First-principles data

Compound; Case; Theory; Remark; Result
α-cristobalite SiO2(101) with 4.9 single silanols per nm²; band of the O-H stretch of OH bonded to Hf and Zn (one mode per cell) at the reacting site after the step Hf-O-H* + ZnEt2 → Hf-O-ZnEt* + C2H6 (earlier: HfCl4 binds at O-H and loses Cl as HCl, then H2O replaces the grafted group's Cl with OH, releasing HCl (three times)), 1.6 nm² cell; r2SCAN+rVV10; "not checked against measurements; the product may have lower forms"; absolute IR intensity A per cell (E-field perpendicular to the surface) 18 km/mol
β-Si3N4(0001) functionalized with OH at 6.0/nm² and NH at 6.0/nm²; band of the O-H stretch of hydrogen-bonded OH bonded to Si (2 modes per cell) at the reacting site before the step O-H* + SiMe3(NMe2) → O-SiMe3* + HNMe2, 1.5 nm² surface cell; DFT (PBEsol); "not checked against measurements; rough, from few k-points"; per-cell infrared absorption intensity summed over x and y in the surface plane 2500 km/mol
hydroxylated monoclinic HfO2(001), with 7.6 bridging OH per nm²; "band of the bend of OH bonded to two Hf and Mo (the lower in wavenumber of 2 such; one mode per cell) at the reacting site before the step O-H* + O-MoO2Cl* → (O)2MoO2* + HCl (earlier: MoO2Cl2 binds at O-H and loses Cl as HCl), 1.1 nm² cell"; DFT (PBEsol); "not checked against measurements; less sure, as it couples to atoms that were held"; absolute IR intensity A per cell (E-field perpendicular to the surface) 16 km/mol
(2×2)-O/Ru(0001), 0.25 ML in hcp hollow sites; band of the rock of CH2 bonded to C and two Ru (one mode per cell) at the reacting site after the step ZnEt2 → ZnEt* + Et*, 1.0 nm² surface cell; DFT (PBEsol); "not checked against measurements; the product may have lower forms"; absolute IR intensity A per cell (E-field perpendicular to the surface) 0.0 km/mol
a-InGaZnO4 with 6.9 surface OH sites per nm²; "band of the torsion of OH bonded to Ga (mixed with the bend of OH bonded to In and Zr; 2 modes per cell) at the reacting site after the step O-ZrCl3* + H2O → O-ZrCl2(OH)* + HCl (earlier: ZrCl4 binds at O-H and loses Cl as HCl), 1.2 nm² surface cell"; rev-vdW-DF2; "not checked against measurements; one small patch, and a learned potential made the glass; other bonds also changed, which the equation doesn't show; the product may have lower forms"; absolute IR intensity A per cell (E-field perpendicular to the surface) 53 km/mol
Si(110) with adsorbed H covering the rest of the surface; "band of the umbrella of GeH3 bonded to Ge (mixed with the umbrella of GeH3 bonded to Si; one mode per cell) at the reacting site after the step Ge2H6(g) → GeH3* + GeH3* (at two bonded surface atoms (bare Si and bare Ge)), 1.3 nm² surface cell"; DFT (PBEsol); "not checked against measurements; the product may have lower forms; rough, from few k-points"; per-cell infrared absorption intensity summed over x and y in the surface plane 340 km/mol